Simulation summary

According to DD-PBE0 on HSE06 geometries, a N-for-O substitution adjacent to a Sc-for-Zr substitution (N_O–Sc_Zr) in monoclinic ZrO2 in P21/c, #14 (charge +1, spin 1/2, on the O site with 3 Zr at a mean 2.09 Å, about C1 symmetry, nucleus: Zr with 7 O at 2.04 to 2.29 Å, 3.11 Å from the atom with the most spin) (remark: the isotropic part lacks core polarization) has an anisotropic component (A∥ − A_iso)/2 of the ⁹¹Zr hyperfine tensor of -2.92 MHz.